RbLiZnSe$_2$ (space group P3m1, #156); DFT-HSE06; computed bandgap energy 2.12 eV
NaICl$_4$ (space group P4/mcc, #124); DFT-HSE06; computed bandgap energy 2.63 eV